Computed values

[PBEsol+SOC] CoPt7 (space group No. 225) (remark: doubtful): net magnetic moment μ = 0.46 μB per atom
[SCAN] Co2LiSi (space group No. 225): DOS near E_F (about ±0.2 eV) = 0.343 states/eV per atom, mean Fermi velocity ⟨v_F⟩ = 6.031 10⁵ m/s